Computed values

4H-SiC, Ta at the C position (TaC), off-center Ta_C at the k site of the 4H polytype, +2 charge state with 1 unpaired electron, without free-carrier scattering, isotropic average / HSE06 (partly with r2SCAN force constants) + T-matrix and Boltzmann transport (remark: the same calculation in r2SCAN missed its lab check on dopants that give free carriers; the defect's scattering is probably a little low; leaves out scattering by the defect's spin or reorientation; rough, as it's largely extrapolated to long waves; from a small supercell, whose images affect the defect strongly) / lattice thermal conductivity (LTC) with 1 × 10^21 defects/cm^3 at room temperature: 28.7 W/(m·K)